Simulation summary

Compound, System, Theory, Remark, Stable charge with the Fermi level at the VBM of amorphous InGaZnO4 [e]
C in place of O with additional H near the interface of amorphous SiO2 atop amorphous InGaZnO4 in model 2, 1.7 Å into the amorphous SiO2 from interface 1, TASK, one site in one model; shallow levels aren't counted; the passivant doesn't stay bonded at the defect; a nearby site is lower; a lower state of another sort isn't counted; includes a wider rearrangement of the stack; a more oxidized form may be more stable, 5